Computed values

compound	symmetry	case	functional	remark	result
P42/nmc tetragonal HfO2, Y on 6.25% of cation sites, compensating O vacancies on 1.56% of O sites	-	coherent with the (001) plane of the polar phase at -2% biaxial strain, in its own most stable orientation, one SQS supercell (Hf30Y2O63)	r²SCAN+rVV10	-	mass density ρ 10.470 g/cm^3; effective frequency of the polar lattice vibrations 217 cm^-1
amorphous In-Ga oxide (In:Ga = 3:1)	-	Ga atom (bonded to 4 O; 3.76 Å from the defect) at an O vacancy (charge 0; the missing O was bonded to 3 In; nearest metals In at 1.8 Å, In at 2.2 Å, In at 2.3 Å, In at 2.8 Å and Ga at 3.8 Å)	DFT (r2SCAN)	not checked against measurements; a learned potential made the glass; with the core hole its sign may differ	Ga 1s binding energy shift in the initial-state approximation, relative to the Ga mean in the pristine film 0.08 eV; initial-state Ga 1s core-level shift (CLS) from the same atom's binding energy in the pristine structure 0.09 eV
gas-phase dissociative electron attachment e⁻ + Nb(O)Me2 → NbMe2 + O⁻	-	-	B2GP-PLYP-D3(BJ)//ωB97X-D3(BJ)	not checked against measurements	Eth (thermochemical, 0 K) 6.59 eV
InGaZnO4	P2/m	Zn on Ga's site next to interstitial H, Ga and Zn ordered in rows, charge +1, spin 1/2, about C1 symmetry, nucleus: Zn with 5 O at 1.93 to 2.17 Å, part of the defect, 2.06 Å from the atom with the most spin	hybrid DFT (HSE06)	-	⁶⁷Zn quadrupolar coupling constant CQ 18.7 MHz; EFG asymmetry parameter η 0.56; site spin magnetisation (Voronoi-cell integration) -0.002 electrons; l = 0 projected spin population in the atom's PAW sphere -0.003 electrons; PAW-sphere p spin population of the atom -0.005 electrons; d-orbital spin population in the atom's PAW sphere 0.006 electrons